LiCuIn$_2$Se$_4$ [I$\bar{4}$, No. 82] / DFT (r2SCAN) / formation energy -0.80 eV/atom
Ba8CrNb7O28 [Cm] / DFT (r2SCAN) / formation energy -3.00 eV/atom
LaZn$_3$In [I4mm, No. 107] / r²SCAN+rVV10 / formation energy -0.42 eV/atom
NaCu$_3$O$_2$ [Ibam, No. 72] / r²SCAN+U / formation energy -0.86 eV/atom
Hg7Cd8TcTe8S8 [P1] / r²SCAN+rVV10 / formation energy -0.34 eV/atom
AgSb$_7$Te$_{16}$F$_{48}$ [P1, No. 1] / r²SCAN+rVV10 / formation energy -1.94 eV/atom
NiGeO$_3$ [C2/c, No. 15] / r²SCAN+U+rVV10 / formation energy -1.65 eV/atom
NaCa2Ge3O8(OH) [P-1] / DFT (r2SCAN) / formation energy -2.24 eV/atom